DFT results

alpha-GaN, Fe-Be pair (Fe_Ga–Beᵢ), charge +1, spin 2, about Cs symmetry, nucleus: Ga with 4 N at 1.94 to 1.95 Å, 2.9 Å from the atom with the most spin by HSE06 → ⁶⁹Ga quadrupole coupling constant -4.77 MHz, EFG asymmetry (Vxx − Vyy)/Vzz 0.15, Voronoi spin population of the atom 0.009 electrons, atomic s spin population ρs (PAW sphere) 0.001 electrons, local p-channel spin population (PAW-sphere projection) 0.002 electrons, atomic d spin population ρd (PAW sphere) 0.004 electrons
β-Ga₂O₃ (C2/m), Mg-Zn pair (Mg_Ga–Zn_Ga), charge 0, spin 1, on the Ga site with 4 O at a mean 1.84 Å and the Ga site with 6 O at a mean 2.00 Å, about C1 symmetry, nucleus: Ga with 4 O at 1.81 to 1.90 Å, 4.81 Å from the atom with the most spin by PBEsol on HSE06 geometries (remark: the ground state is unsure) → ⁶⁹Ga quadrupole coupling constant 23.8 MHz, Voronoi spin population of the atom -0.004 electrons